elpasolite cesium lithium yttrium chloride, +2% axial strain along [110] at fixed cross-section; DFT-PBEsol (remark: doubtful); hole mass (harmonic mean over directions) 1.542 m_e
TiMo2VS8 [P-6m2]; SevenNet-l3i5 (machine-learned potential) (remark: doubtful: it includes the strain energy of another functional's geometry); energy of formation -0.92 eV per atom
SrAl2ZrO6 [P4/mmm]; DFT-PBEsol; elastic constant C13 111.0 GPa; elastic constant C33 378.8 GPa; elastic constant C44 148.5 GPa; Poisson's ratio (Hill average) 0.219; longitudinal speed of sound in a polycrystal 8.485 km/s; transverse speed of sound in a polycrystal 5.088 km/s
SnSiGe₂ [Pm], (100) in-plane biaxial strain of -0.75%; GFN1-xTB (tight binding); energy relative to the unstrained cell 1.077 meV/atom; mean in-plane stress, positive in tension -0.835 GPa
WMoO5 [Amm2], +1.2% biaxial strain in the (001) plane; DFT-r2SCAN; lattice constant a 3.835 Å; lattice constant b 3.781 Å; lattice constant c 12.95 Å; density 6.364 g/cm³; mean distance to the nearest neighbour 1.908 Å; shortest distance from O to its first shell of neighbours 1.832 Å
InB₂N₃ [Cmc2₁]; PBE0@PBE; computed smallest direct gap 2.772 eV
Si₂CGe [Pmm2]; DFT-PBE; volume 15.8 Å³ per atom
Ba2Ag2CTe [P-6m2]; PET-OMat-S (machine-learned potential) (remark: without LO-TO splitting); top optical phonon 180 cm⁻¹
Hf₂ZrVN₄ [Pmm2]; DFT-PBE (remark: doubtful); volume 11.2 Å³ per atom
Tb₅Gd₃Ni₂Ag₂ [F-43m]; PBE+U; energy of formation -0.26 eV per atom
BiSb3Se2Te4, sheet, +1.6% uniaxial strain in its plane, at right angles to a shortest lattice vector, other dimensions held; DFT-PBEsol; electron affinity 4.54 eV
cuprous bromide [P6₃mc]; DFT-PBE (remark: doubtful: it includes the strain energy of another functional's geometry); energy relative to the Pa-3 structure 6.87 meV/atom
Ga6Se5S [Cm]; DFT (LDA); hole mass (harmonic mean over directions) 0.242 m_e
HfWC₂ [Pmm2], lattice fixed to that of TaWC₂; DFT-r2SCAN; density of states within about 0.2 eV of the Fermi level 0.638 states/eV per atom; mean Fermi velocity 3.379 10⁵ m/s
InNi2Sb [P-6m2]; DFT-PBE; density 8.335 g/cm³; mean distance to the nearest neighbour 2.564 Å; lattice constant a 3.983 Å; lattice constant c 5.132 Å; mean distance from the Ni site to its 8 nearest neighbours 2.617 Å
CoZnO₂ [P-6m2]; rigid-ion Morse (force field) (remark: doubtful: it relaxed to a cell whose proportions differ from the given one's by over 8%); volume 11.0 Å³ per atom
SnSiN₂O [Cc]; rev-vdW-DF2 (remark: doubtful: it includes the strain energy of another functional's geometry); energy of formation -1.00 eV per atom
ZrTaTi₂Si₄ [Cmmm], (001) in-plane biaxial strain of -2.25%; DFT-PBEsol; volume 15.1 Å³ per atom
TiWCN [P3m1]; DFT-PBE; energy of formation -0.48 eV per atom
SnGe₇ [Amm2], -2% strain applied along the [100] axis; PET-OMAD-S (machine-learned potential); volume 24.0 Å³ per atom
LaLuAl₂O₆ [I-42m], +2% strain applied along the [110] axis; DFT-PBE; mean transverse strain -0.507 %
YInN₂ [P4/nmm], (001) in-plane biaxial strain of +0.75%; DFT-PBE; lattice constant a 3.469 Å; lattice constant c 9.364 Å; density 6.829 g/cm³; mean distance to the nearest neighbour 2.292 Å; shortest distance from N to its first shell of neighbours 2.231 Å; longest distance from N to its first shell of neighbours 2.454 Å
TiWCP [P-6m2], +0.5% uniaxial strain along [0001]; DFT-PBE; volume 12.6 Å³ per atom
Fe2Co3Ni3 [P-4m2]; DFT-PBEsol; density of states within about 0.2 eV of the Fermi level 0.760 states/eV per atom; spin polarisation near the Fermi level -53.60 %; largest spin moment on one atom 2.678 μB